DFT results

Formula & Space group & Theory & N(E) within ~0.4 eV of E_F [states/eV per atom] \\
\hline
Pd₃Cu₃TiY & Pm & DFT (LDA) & 0.587 \\